compound; functional; remark; work of separation per unit area [J/m^2]
Nb₂B₃(010) [Cmcm]/MgF₂(100) [P4₂/mnm], lattice match 2; r²SCAN+rVV10; this method failed a lab check: work of separation; 0.873